First-principles data

optB86b-vdW on r2SCAN geometries predicts that dissolved Be in RuTi (Pm-3m) (rich limits set by the pure elements or spontaneous vacancies, ignoring other compounds) (remark: the same calculation in r2SCAN missed its lab check; may not be converged with the cell's size; this route is in doubt) has an equilibrium activation energy of diffusion by Ti vacancies, from its most stable site (Ru-rich) of 4.97 eV and an equilibrium activation energy of diffusion by Ti vacancies, from its most stable site (Ti-rich) of 7.39 eV.